Cs3Te11Ti3 (P21/c, No. 14) by r²SCAN+rVV10 → shortest Ti–Te distance 2.65 Å, shortest Cs–Te distance 3.71 Å
WPd8 (I4/mmm) by r2SCAN meta-GGA → nearest-neighbour spacing d(Pd–Pd) 2.67 Å, shortest W–Pd distance 2.70 Å
CsNaPbF6 (P312) by r2SCAN meta-GGA → shortest Pb–F distance 2.08 Å, shortest Na–F distance 2.30 Å, shortest Cs–F distance 3.01 Å
AlLaNiPd (R3m, No. 160) by r2SCAN meta-GGA → shortest Ni–Al distance 2.51 Å, shortest Pd–Al distance 2.55 Å, shortest La–Ni distance 3.00 Å
Cl6InTl2Y (R3, No. 146) by r²SCAN+rVV10 → shortest Y–Cl distance 2.63 Å, shortest In–Cl distance 3.03 Å, shortest Tl–Cl distance 3.14 Å
CaMgP2Pt2 (Pmc21, No. 26) by r2SCAN meta-GGA → shortest Pt–P distance 2.29 Å, shortest Mg–P distance 2.87 Å, shortest Ca–P distance 2.91 Å
Br2CaI2In2 (C2/m, No. 12) by r²SCAN+rVV10 → shortest Ca–Br distance 2.85 Å, shortest In–Br distance 3.10 Å, shortest Ca–I distance 3.14 Å
NbBe2 (Fd-3m) by r2SCAN meta-GGA → nearest-neighbour spacing d(Be–Be) 2.31 Å, shortest Nb–Be distance 2.71 Å